Computed values

compound  space group  system  method  remark  highest phonon wavenumber at q = 0 (without LO–TO splitting) [1/cm]
B19 WIr  Pmma, no. 51  biaxially strained by +1.6% in the (001) plane, cell otherwise fixed  DFT-HSE06  without LO-TO splitting  178
rhombohedral barium bismuth aluminum oxide (BaBi2Al2O7)  R32, no. 155  +1.5% (0001) biaxial strain  DFT-PBEsol  without LO-TO splitting  928